bare Rh(111) slab, surface Rh atom (bonded to 9 Rh, and to S of the adsorbate; 0.1 Å above the adsorbate-free surface's top heavy atom; one of 3 alike) beside reacted COS (split into CO (on Rh) and S (on Rh)), adsorbed at an areal density of 1.01/nm² / r²SCAN+rVV10 (remark: other products may be lower) / minimum bond distance r_min(Rh–Rh): 2.64 Å / maximum bond distance r_max(Rh–Rh): 2.75 Å / r(Rh_surf–S_ads): 2.24 Å